[EAM (force field)] molybdenum (Mo) [#191] (remark: doubtful: it relaxed to a cell whose proportions differ from the given one's by over 8%): Voigt–Reuss–Hill shear modulus = 67.91 GPa, Young's modulus (Voigt–Reuss–Hill average) = 175.8 GPa, elastic stiffness constant C11 = 318.0 GPa, elastic stiffness constant C12 = 124.6 GPa, elastic stiffness constant C13 = 67.39 GPa, elastic stiffness constant C33 = 189.9 GPa [experiment: Mo (bcc, Im-3m): shear modulus 120 GPa, Young's modulus 320 GPa]
[PBEsol] RuNiCu3Al5 [P4mm] (remark: doubtful): Voigt–Reuss–Hill shear modulus = 79.37 GPa, Young's modulus (Voigt–Reuss–Hill average) = 203.3 GPa, elastic stiffness constant C11 = 220.3 GPa, elastic stiffness constant C33 = 220.9 GPa, Poisson's ratio (Hill) = 0.280, longitudinal acoustic velocity (polycrystalline average) = 6.411 km s⁻¹
[r2SCAN] cadmium orthosilicate (Cd₂SiO₄) [#139], on the lattice of Ca2SiO4: Voigt–Reuss–Hill shear modulus = 77.45 GPa, Young's modulus (Voigt–Reuss–Hill average) = 204.7 GPa, elastic stiffness constant C11 = 259.3 GPa, elastic stiffness constant C12 = 134.3 GPa, elastic stiffness constant C13 = 163.1 GPa
[PET-OMat-S (machine-learned potential)] ordered GaSb₀.₂₅As₀.₇₅ [#186], on the lattice of Ga4SbP3: Voigt–Reuss–Hill shear modulus = 34.74 GPa, Young's modulus (Voigt–Reuss–Hill average) = 91.29 GPa, elastic stiffness constant C11 = 132.9 GPa, elastic stiffness constant C12 = 66.04 GPa, elastic stiffness constant C13 = 44.70 GPa, elastic stiffness constant C33 = 159.1 GPa